Calculations on Mg-doped wurtzite ZnO with Mg on 16.7% of cation sites ((0001) film at 0% biaxial strain, one quasi-random Zn40Mg8O48 cell, uniform polarization reversal through the layered hexagonal structure) with LDA yield a P_sp (half the switching charge along c) of 86.6 μC/cm2.